Calculated properties

| Compound | Symmetry | Case | Functional | Remark | Result |
|---|---|---|---|---|---|
| MnFeGe (010) | Pmmn | 3.8 Å film | HSE06 | doubtful | density of states within about 0.2 eV of the Fermi energy 0.214 states/eV per atom; DOS spin polarization near EF -0.43 % |
| RbCuFCl2 (100) | I4/mcm | 10.9 Å film | HSE12s | doubtful: the k-mesh, or the interpolation on it, may be too coarse | density of states within about 0.2 eV of the Fermi energy 0.182 states/eV per atom |
| Cu2SnS3 | Imm2 | - | PBEsol | - | density of states within about 0.2 eV of the Fermi energy 0.067 states/eV per atom |
| CsCl-type LaTl (110) | Pm-3m | 13.9 Å film | r2SCAN | - | density of states within about 0.2 eV of the Fermi energy 0.873 states/eV per atom |
| Ba3Pd2Zn4 (110) | C2/m | 8.3 Å film | LDA | - | density of states within about 0.2 eV of the Fermi energy 0.571 states/eV per atom |
| In8Se | - | (100)-oriented film, about 11 Å thick, with Al for the outermost In | PBEsol | doubtful | density of states within about 0.2 eV of the Fermi energy 0.373 states/eV per atom |
| Hf2Ni2Ga (101) | P4/mbm | 11.8 Å film | PBEsol | - | density of states within about 0.2 eV of the Fermi energy 0.708 states/eV per atom |
| Ti7Cr6 (10-11) | R-3m | 4.1 Å film | LDA | - | density of states within about 0.2 eV of the Fermi energy 1.620 states/eV per atom |
| Sr2AgAl (010) | P21/m | 9.3 Å film | r2SCAN+SOC | - | density of states within about 0.2 eV of the Fermi energy 0.743 states/eV per atom |
| EuCdPb | P63mc | - | HSE06 | - | density of states within about 0.2 eV of the Fermi energy 0.087 states/eV per atom; DOS spin polarization near EF 33.44 %; largest local spin magnetic moment μ_spin 7.001 μ_B |
| RuPt (110) | P4/mmm | 5.7 Å film | r2SCAN+rVV10 | - | density of states within about 0.2 eV of the Fermi energy 1.310 states/eV per atom |
| ScRh2Si2 (100) | I4/mmm | 7.9 Å film | r2SCAN+rVV10 | - | density of states within about 0.2 eV of the Fermi energy 0.483 states/eV per atom |